Calculated properties

bcc indium(110) surface, 15.8 Å slab
functional: PBE
remark: doubtful: it includes the strain energy of another functional's geometry
surface energy σ: 0.29 J/m²
lab value: In (I4/mmm): mean surface energy = 0.674 J/m² (high temperature, near melting point)

NbVO5(010) surface [Cm], 5.6 Å slab
functional: SevenNet-l3i5 (machine-learned potential)
surface energy σ: 0.39 J/m²

Co4SiGe3(010) surface [Cm], 7.3 Å slab
functional: r²SCAN
remark: doubtful: it includes the strain energy of another functional's geometry
surface energy σ: 1.79 J/m²

HfW(100) surface [Cmmm], 6.7 Å slab
functional: PBE
surface energy σ: 2.29 J/m²

cuprite-type silver oxide(111) surface, 5.6 Å slab
functional: MACE-MPA-0 (machine-learned potential)
surface energy σ: 0.50 J/m²

Ga2S3 (gallium(III) sulfide) [R-3c], (11-20)-oriented surface, 9.3 Å slab
functional: PET-MAD-S 1.6+D3(BJ) (machine-learned potential)
surface energy σ: 0.58 J/m²

Sc3AlN4 [C2/m], (010) surface, 7.7 Å film
functional: LDA
remark: doubtful: it includes the strain energy of another functional's geometry
surface energy σ: 3.07 J/m²

zinc-blende aluminum antimonide(110) surface, 13.1 Å slab
functional: SevenNet-0 (machine-learned potential)
surface energy σ: 0.46 J/m²

gamma titanium aluminide(110) surface, 12.0 Å slab
functional: LDA
remark: doubtful: it includes the strain energy of another functional's geometry
surface energy σ: 1.94 J/m²

rock-salt ZnO [Fm-3m], (110) surface, 6.0 Å film
functional: PET-OMat-S (machine-learned potential)
surface energy σ: 1.29 J/m²

Ga4AlPAs4(010) surface [Cm], 4.0 Å slab
functional: CHGNet 0.3.0 (machine-learned potential)
surface energy σ: 0.33 J/m²

In2NAs(100) surface [Pmn2_1], 7.8 Å slab
functional: PBEsol
remark: doubtful: it includes the strain energy of another functional's geometry
surface energy σ: 0.48 J/m²